First-principles data

At the r²SCAN, for the best-conducting or the mean polarisation level, La₃Ni₂Ga₃ intermetallic (Cmcm) shows an energy of the lowest-lying plasmon mode for the most conducting or the mean polarization of 12.87 eV. At the r²SCAN, for the best-conducting or the mean polarisation level, ScPdBC (P4/nmm) (remark: above a zero of ε1 at 0.51 eV that is too damped to count) shows an energy of the lowest-lying plasmon mode for the most conducting or the mean polarization of 11.84 eV. According to r²SCAN, for the best-conducting or the mean polarisation, PbLa3O2 (I4/mmm) (remark: above a zero of ε1 at 0.95 eV that is too damped to count) has an energy of the lowest-lying plasmon mode for the most conducting or the mean polarization of 12.96 eV. According to r²SCAN, for the best-conducting or the mean polarisation, barium scandium arsenide (Ba₂ScAs₂) (Ibam) (remark: above a zero of ε1 at 0.36 eV that is too damped to count) has an energy of the lowest-lying plasmon mode for the most conducting or the mean polarization of 10.09 eV. According to PBEsol, for the best-conducting or the mean polarisation, MgHf3N4 (Pm-3m) (wavelength: 633, thickness: 10) has an energy of the lowest-lying plasmon mode for the most conducting or the mean polarization of 2.53 eV. According to r²SCAN, for the best-conducting or the mean polarisation, scandium nickel silicide (Sc₆Ni₁₆Si₇) (Fm-3m) (remark: above a zero of ε1 at 2.34 eV that is too damped to count) has an energy of the lowest-lying plasmon mode for the most conducting or the mean polarization of 17.70 eV. According to r²SCAN, for the best-conducting or the mean polarisation, Ti2V2C3 (C2/m) (remark: above a zero of ε1 at 0.85 eV that is too damped to count) has an energy of the lowest-lying plasmon mode for the most conducting or the mean polarization of 12.52 eV. At the r²SCAN, for the best-conducting or the mean polarisation level, Sc2ZrN3 (Immm) shows an energy of the lowest-lying plasmon mode for the most conducting or the mean polarization of 2.04 eV. At the r²SCAN, for the best-conducting or the mean polarisation level, hafnium zirconium carbide (HfZr₄C₄) (I4/m) (remark: above a zero of ε1 at 0.91 eV that is too damped to count) shows an energy of the lowest-lying plasmon mode for the most conducting or the mean polarization of 19.61 eV. According to r²SCAN+rVV10, for the best-conducting or the mean polarisation, hafnium telluride (Hf₂Te) (C2/m) (remark: above a zero of ε1 at 1.48 eV that is too damped to count) has an energy of the lowest-lying plasmon mode for the most conducting or the mean polarization of 18.56 eV. At the r²SCAN, for the best-conducting or the mean polarisation level, SrPt2 (Fd-3m) (remark: above a zero of ε1 at 1.13 eV that is too damped to count) shows an energy of the lowest-lying plasmon mode for the most conducting or the mean polarization of 11.94 eV. According to r²SCAN, for the best-conducting or the mean polarisation, calcium nickel ruthenium boride (CaNiRuB₂) (I-4m2) (remark: above a zero of ε1 at 0.37 eV that is too damped to count) has an energy of the lowest-lying plasmon mode for the most conducting or the mean polarization of 7.02 eV. At the r²SCAN, for the best-conducting or the mean polarisation level, V3O7 (I4/mmm) shows an energy of the lowest-lying plasmon mode for the most conducting or the mean polarization of 1.04 eV. According to r²SCAN, for the best-conducting or the mean polarisation, yttrium silicide (Y₃Si₅) (P-62c) (remark: above a zero of ε1 at 0.57 eV that is too damped to count) has an energy of the lowest-lying plasmon mode for the most conducting or the mean polarization of 15.66 eV. According to r²SCAN, for the best-conducting or the mean polarisation, LiY4Al3 (I4/mmm) (remark: above a zero of ε1 at 0.57 eV that is too damped to count) has an energy of the lowest-lying plasmon mode for the most conducting or the mean polarization of 13.08 eV. According to r²SCAN, for the best-conducting or the mean polarisation, Ti3CoN (Cmcm) (remark: above a zero of ε1 at 0.42 eV that is too damped to count) has an energy of the lowest-lying plasmon mode for the most conducting or the mean polarization of 13.96 eV. According to r²SCAN, for the best-conducting or the mean polarisation, Ti₄GeN₃ (P6₃/mmc) (remark: above a zero of ε1 at 3.37 eV that is too damped to count) has an energy of the lowest-lying plasmon mode for the most conducting or the mean polarization of 16.14 eV. At the r²SCAN, for the best-conducting or the mean polarisation level, Co2P-type MnFeP (remark: above a zero of ε1 at 0.20 eV that is too damped to count) shows an energy of the lowest-lying plasmon mode for the most conducting or the mean polarization of 22.78 eV. At the r²SCAN, for the best-conducting or the mean polarisation level, holmium tin telluride (Ho₃SnTe₂) (C2/m) shows an energy of the lowest-lying plasmon mode for the most conducting or the mean polarization of 1.01 eV. At the r²SCAN, for the best-conducting or the mean polarisation level, zirconium carbide (Zr₅C₄) (R-3m) (remark: above a zero of ε1 at 0.82 eV that is too damped to count) shows an energy of the lowest-lying plasmon mode for the most conducting or the mean polarization of 16.05 eV. At the r²SCAN, for the best-conducting or the mean polarisation level, lanthanum iridium selenide (La₅IrSe₄) (I4/mmm) (remark: above a zero of ε1 at 1.71 eV that is too damped to count) shows an energy of the lowest-lying plasmon mode for the most conducting or the mean polarization of 11.49 eV. At the r²SCAN, for the best-conducting or the mean polarisation level, epsilon-Fe₃Ge (remark: above a zero of ε1 at 4.12 eV that is too damped to count) shows an energy of the lowest-lying plasmon mode for the most conducting or the mean polarization of 18.43 eV. At the r²SCAN, for the best-conducting or the mean polarisation level, Sr3Al8 (Immm) (remark: above a zero of ε1 at 1.35 eV that is too damped to count) shows an energy of the lowest-lying plasmon mode for the most conducting or the mean polarization of 12.42 eV. At the r²SCAN+rVV10, for the best-conducting or the mean polarisation level, Ti₃Mo₂ intermetallic (I4/mmm) (remark: above a zero of ε1 at 1.60 eV that is too damped to count) shows an energy of the lowest-lying plasmon mode for the most conducting or the mean polarization of 10.85 eV.